With r²SCAN with semicore states, we obtain for a Zn atom (bonded to 4 O at 1.94 to 2.04 Å) in low-density amorphous structure of InGaZnO4 at 5.24 grams per cubic centimetre (defect-free, melt-quenched sample 2) (remark: such values missed their lab check; a learned potential made the glass; the sign means little, as η is near 1) a ⁶⁷Zn NMR quadrupolar coupling parameter C_Q of -13.1 MHz.